| compound | system | method | remark | mean energy change of the reaction on going from zero to this coverage [eV] |
|---|---|---|---|---|
| F/W(100) with 1.3 F atoms nm⁻² adsorbed on the originally clean surface | reaction HF(g) → F(surface) + 1/2 H2(g), 0.80 nm² surface cell | RPBE//r2SCAN+rVV10 | r2SCAN+rVV10 missed its lab check; r2SCAN+rVV10's magnetism here may be an artefact | -1.58 |
| F-exchanged Si(100)-(2×1):Br (one Br per dimer atom) with 6.8 Br per nm² converted to F | reaction Br(surface) + 1/2 F2(g) → F(surface) + 1/2 Br2(g), 1.18 nm² surface cell | RPBE//r2SCAN+rVV10 | r2SCAN+rVV10 missed its lab check on metals | -2.47 |
| 4H polytype SiC(11-20), adsorbed O coverage 0.9 nm⁻² on the initially clean surface | reaction O(g) → O(surface), 1.07 nm² surface cell | HSE06//r2SCAN+rVV10 | r2SCAN+rVV10 missed its lab check on metals; a rebuilt layer, which a real surface needn't reach; this coverage is unstable against its neighbours, or a lower structure was missed | -5.31 |
| Br/Ru(10-10) with 8.7 Br atoms nm⁻² adsorbed on the originally clean surface | reaction HBr(g) → Br(surface) + 1/2 H2(g), 0.92 nm² surface cell | RPBE//r2SCAN+rVV10 | r2SCAN+rVV10 missed its lab check; r2SCAN+rVV10's magnetism here may be an artefact | -1.04 |